Task: estimate the scalar-relativistic r2SCAN result for a neutral P atom interacting with a neutral Ti atom in vacuum (for the lowest-energy unrestricted determinant found).
Answer: expectation value of S² (1.6 Å apart) 0.81, expectation value of S² (1.8 Å apart) 0.77 and expectation value of S² (2 Å apart) 0.83

Q: What does DFT (PBEsol) give for the band of the N-H stretch of weakly hydrogen-bonded NH bonded to two Si (2 modes per cell) at the reacting site before the step N-H* + Si(nPr)Cl3 → N-Si(nPr)Cl2* + HCl on β-Si3N4(0001) surface terminated with 6.0 NH2 and 6.0 NH per nm² (cell covering 1.5 square nanometres)?
A: The mean length of the stretching bonds is 1.040 Å.

Task: estimate the transition-state theory on r2SCAN+rVV10 result for the reaction Hf(MeCp)2Me(OMe) → Hf(MeCp)2(OMe)* + Me* (Hf(MeCp)2Me(OMe) = methoxo(methyl)bis(methylcyclopentadienyl)hafnium) at a full inhibitor layer of butanal (bound by butanal → C4H7O* + ½ H2; 4.0 per nm²) on bare (110) face of tungsten (surface cell area 1.48 nm², p = 10 Pa) (remark: not checked against measurements; an unconfirmed saddle; with estimated vibrations).
Answer: log10 of the prefactor of the reaction from the adsorbed state in s⁻¹ (250 °C) 9.7 and log10 of the rate constant of the reaction from the adsorbed state in s⁻¹ (250 °C) -14.7

Q: What does PBE0-D3(BJ)//ωB97X-D3(BJ) give for gaseous WF2(NH2) (name: amidodifluorotungsten) (remark: not checked against measurements)?
A: The anion vertical detachment energy is 0.79 eV.

Task: estimate the RPBE result for an ordered alloy with Be on 1 of 8 Ga sites in GaAs [No. 216] (Ga7BeAs8 (F-43m), uncharged cell, pure shear stress on (111) along [11-2], other stresses zero).
Answer: true shear stress (at 42% shear strain) 5.39 GPa

Q: What does transition-state theory on optB88-vdW//r2SCAN+rVV10 give for the reaction SiMe(NMe2)3 → C7H20N3Si* + H* (by C-H scission, on the surface's metal atoms; SiMe(NMe2)3 = tris(dimethylamino)(methyl)silane) on clean TiN (100) facet (surface cell area 1.16 nm², p = 10 Pa) (remark: r2SCAN+rVV10 missed its lab check on sticking probabilities)?
A: The Arrhenius activation energy of the reaction from the adsorbed state (250 °C) is 1.50 eV, the log10 of the rate constant of the reaction from the adsorbed state in s⁻¹ (250 °C) is -1.8, the log10 of the reverse rate constant in s⁻¹ (250 °C) is 2.1 and the log10 of the reaction probability per collision (250 °C) is -12.2.

Task: estimate the LAK on r2SCAN geometries result for a Ga atom (neighbours O at 1.83, 1.84, 1.86 and 1.90 Å; nearest metal Zn at 3.02 Å; 4.4 Å from the defect) at an O vacancy (charge +1; the missing O was bonded to 2 Ga and 2 Zn; nearest metals Zn at 1.8 Å, Ga at 2.1 Å, Ga at 2.4 Å, Zn at 2.6 Å and Ga at 3.1 Å) in amorphous InGaZnO4 of low density (5.53 g/cm³) (remark: not checked against measurements; a learned potential made the glass; the isotropic part lacks core polarization; this form is never the stable one in HSE06).
Answer: isotropic ⁶⁹Ga hyperfine coupling 32.8 MHz, principal ⁶⁹Ga hyperfine value (smallest in size) 29.6 MHz, principal ⁶⁹Ga hyperfine value (middle in size) 29.8 MHz and principal ⁶⁹Ga hyperfine value (largest in size) 39.0 MHz

Task: estimate the a collision-limit estimate on ωB97M(2)//PBE0-D3(BJ) result for the gas-phase reaction TaF5(CO) → TaF5 + CO (remark: not checked against measurements).
Answer: log10 of an upper bound on the high-pressure rate constant in s⁻¹ (200 °C) 12.7

Q: What does rev-vdW-DF2//r2SCAN+rVV10 give for the reaction Ni(CO)* + CO(g) → Ni(CO)2* at a top Ni atom (originally bonded to 5 Cl) on NiCl2 (10-14) (simulation cell with a 1.44 nm² cross-section parallel to the surface) (remark: not checked against measurements)?
A: The reaction energy of the ligand's uptake is 0.09 eV.

Task: estimate the rev-vdW-DF2 result for substitutional Ta on the Si site 3.5 Å below the Ni-terminated δ-Ni2Si(100) surface (shortest axis b, longest axis c) (remark: metastable, as a structure with a displaced host atom lies lower).
Answer: height of Ta above the clean surface's top atoms -3.67 Å, displacement of Ta from the lattice site 0.17 Å, distance from Ta to the nearest Ni 2.44 Å, Bader charge of Ta 1.17 e and largest displacement of a host atom 0.30 Å

Task: estimate the harmonic transition-state theory on optB88-vdW//rev-vdW-DF2 result for the bond scission of adsorbed CH3OH that gives CH3O* and H* on rhodium (111) (remark: the same calculation in rev-vdW-DF2 missed its lab check on barriers).
Answer: log10 of the forward rate constant in s⁻¹ (200 °C) 5.7, log10 of the forward rate constant in s⁻¹ (300 °C) 6.9, log10 of the forward rate constant in s⁻¹ (400 °C) 7.8, log10 of the backward rate constant in s⁻¹ (300 °C, per site at unit coverages) 5.3 and log10 of the reaction probability per collision from the gas (300 °C) -3.4

Q: What does B2GP-PLYP-D3(BJ)//ωB97X-D3(BJ) give for the gas-phase dissociative ionization e⁻ + GaMe2(OEt) → GaMe2⁺ + OEt + 2 e⁻ (remark: not checked against measurements; a structure keeps a stray imaginary mode)?
A: The thermochemical threshold energy at 0 K is 10.00 eV.

Q: What does HSE06 on r2SCAN geometries give for a Ga atom (with a share of the trapped electrons; neighbours O at 1.98, 2.04, 2.04 and 2.05 Å; nearest metal Ga at 2.56 Å; 1.64 Å from the defect) at an O vacancy (charge 0; the missing O was bonded to 3 Ga; nearest metals Ga at 1.5 Å, Ga at 1.6 Å, Ga at 2.3 Å, In at 3.1 Å and Ga at 3.4 Å) in amorphous In-Ga oxide (In:Ga = 1:5) (remark: such values missed their lab check; a learned potential made the glass)?
A: The quadrupole coupling C_Q of ⁷¹Ga is -9.7 MHz and the field-gradient asymmetry η is 0.44.

Q: What does B3LYP-D4/C-PCM give for the first intermediate in silicon nitride etching by aqueous HF, modeled as Si-N cleavage in the Si(NHSiH3)F2-NHSiH3 cluster (3 further explicit waters, etchant at 1 mol/L, associative path; at this point: adduct)?
A: The Si-N distance (bond to the leaving group) is 1.766 Å.

Task: estimate the r2SCAN+rVV10 result for the etch step (*Ge)(*Si)SiF2 + F(g) → (*Si)SiF3 + *Ge• (F• breaking the Si-Ge back bond, from the Si side; once the site has reacted with 1 F2) on 2×1-reconstructed Si0.5Ge0.5(100) surface, one F per dimer atom (Si site with initial bonds d(Si–F) = 1.59 and 1.59 Å, d(Si–Si) = 2.34 Å, d(Si–Ge) = 2.38 Å, A_cell = 1.22 nm²) (remark: this method missed its lab check on barriers; no saddle was found; one random arrangement of the alloy; semilocal DFT tends to lower or remove radicals' barriers).
Answer: activation barrier (from the start of the path) 0.00 eV

Task: estimate the scalar-relativistic LDA result for an isolated pair of neutral Ar and Te atoms (lowest electronic state found, relative to the separate atoms) (remark: not checked against measurements).
Answer: interaction energy (0.6 Å apart) 980.3 eV, interaction energy (0.7 Å apart) 584.9 eV, interaction energy (0.8 Å apart) 368.4 eV, interaction energy (0.9 Å apart) 244.3 eV, interaction energy (1 Å apart) 165.7 eV and interaction energy (1.1 Å apart) 113.6 eV

Q: What does PBEsol on r2SCAN geometries give for the model's 6 Mo atoms bonded to ten Mo and one O in the electrode in a stack of monoclinic HfO2(010) between Mo(110) electrodes (remark: atoms' shifts narrowly missed their lab check; one small model of the interface)?
A: The mean initial-state Mo 3d binding-energy shift (relative to the mean line inside the electrode) is 0.17 eV, the lowest initial-state Mo 3d binding-energy shift (relative to the mean line inside the electrode) is 0.04 eV and the highest initial-state Mo 3d binding-energy shift (relative to the mean line inside the electrode) is 0.31 eV.

Task: estimate the r2SCAN+rVV10 result for the reaction CH3(g) + H* → CH4(g) (abstraction by a radical) at a surface N adatom on H-passivated GaN(0001) (2×2) surface with N adatoms (cell cross-section 1.05 nm² parallel to the surface).
Answer: C-H distance at the transition state (a bond that the reaction forms) 1.28 Å, N-H distance at the transition state (a bond that the reaction breaks) 1.30 Å and lower bound on the transition state's imaginary frequency 1363 cm-1

Q: What does r2SCAN meta-GGA give for 4H-SiC (P63mc) with Sn on 6.25% of the Si sites (3.0×10²¹ cm⁻³) (periodic array of neutral dopants, site beside 4 C (hexagonal), at the undoped r2SCAN lattice, site symmetry 3m, no spin-orbit coupling) (remark: not checked against measurements; another form is close in energy, and other methods may prefer it)?
A: The shift on doping of the lowest level into which the conduction band edge splits is -0.088 eV, the spectral weight of the lowest level into which the conduction band edge splits is 23 %, the shift on doping of the second-lowest level into which the conduction band edge splits is 0.057 eV, the spectral weight of the second-lowest level into which the conduction band edge splits is 45 %, the shift on doping of the third-lowest level into which the conduction band edge splits is 0.243 eV and the spectral weight of the third-lowest level into which the conduction band edge splits is 18 %.

Q: What does r2SCAN meta-GGA give for a free-standing 0.78 nm thick (001) film of MoSi2 [I4/mmm] (6 atomic layers, both faces Si-terminated and cut 1.29 Å above the next Mo layer, with 9.7 F atoms/nm² adsorbed in an ordered layer on the top face, 300 K, current along [110]) (remark: not checked against measurements; for the clean film: very sensitive to the Fermi level)?
A: The ratio to the clean film's ballistic conductance (along the same crystal direction) is 1.52.

Q: What does rev-vdW-DF2//r2SCAN+rVV10 give for the etch step (*O)2SiF2 + HF(g) → (*O)SiF3 + *OH (HF breaking the Si-O back bond, with a neighbouring group of the surface as the proton's relay; once the site has reacted with 1 HF) on a-SiO2 with a free-OH surface coverage of 1.4 groups/nm² (at the Si atom initially bonded to two F (1.58, 1.58 Å) and two O (1.59, 1.60 Å), 1.60 Å bond cleaved, 1.45 nm² surface cell) (remark: r2SCAN+rVV10 missed its lab check on barriers; one patch of a glass that a learned potential made; one site of one small amorphous model; other bonds change too; the surface is metastable, as it has a lower form)?
A: The activation barrier (from the adsorbed state) is 1.28 eV, the transition-state energy (relative to the separated reactants) is 0.88 eV and the overall barrier (largest rise from any state to a later one) is 1.28 eV.

Q: What does PBE0-D3(BJ) give for gaseous Ru(CO)4(CNMe) (CNMe: methyl isocyanide)?
A: The shortest Ru-C distance (centre to ligand) is 1.934 Å, the longest Ru-C distance (centre to ligand) is 1.992 Å, the intrinsic atomic orbital charge on the central Ru is 0.53 e and the Bader charge on the central Ru is 0.73 e.

Q: What does r2SCAN ΔSCF on HSE06 geometries give for a Si atom (bonded to 1 H at 1.58 Å, 1 O at 1.64 Å and 2 Si at 2.32 to 2.37 Å; bonded to the added H; 0.7 Å into the Si from the interface) at interstitial H (charge +1; 1.2 Å into the Si from the interface) in a stack of SiO2/Si(110) interface (remark: atoms' shifts narrowly missed their lab check; one small model of the interface; includes a wider rearrangement of the stack; the frozen core made Si's shifts 12% too large in test molecules)?
A: The core-level Si 2p binding-energy shift (relative to the mean line inside the Si without the defect) is 2.04 eV.

Task: estimate the transition-state theory on r2SCAN+rVV10 result for PCl3 adsorbed on amorphous HfO2 surface bearing 6.7 OH groups per nm² (surface cell area 1.19 nm², p = 10 Pa) (remark: not checked against measurements; one patch of a glass that a learned potential made).
Answer: log10 of the equilibrium fractional coverage by the intact molecule, ignoring reactions (250 °C) -5.4